Computed values

Compound & Symmetry & Case & Method & Remark & Result \\
\hline
tungsten disulphide (WS$_2$) & P6$_3$/mmc & Fe incorporated on the W sublattice, 1 in every 8 substituted & PBE & - & net spin magnetization integrated over the cell 2 μ_B; highest spin moment of any atom 1.903 μ_B \\
AlB$_2$P$_3$ & P3m1 & neutral Al vacancy, 24-atom host supercell & PBEsol & - & theoretical HOMO-LUMO gap 0.000 eV \\
SnBiSbTe$_4$ & R3m & free-standing 2D crystal, number of layers: 2 & RPBE & doubtful & VBM depth below vacuum 4.51 eV \\
InGa3P2Sb2 & Fmm2 & - & PET-MAD-S 1.6 (machine-learned potential) & - & Voigt–Reuss–Hill shear modulus 33.35 GPa; VRH Young's modulus 83.88 GPa; highest zone-center phonon frequency of the computed cell 324.7 cm^-1; ΔE$_{mix}$ vs. P$\bar{4}$m2 In$_2$PSb and P$\bar{4}$m2 Ga$_2$PSb 11.57 meV/atom; VRH Poisson's ratio 0.258; empirical Vickers hardness estimate 5.036 GPa \\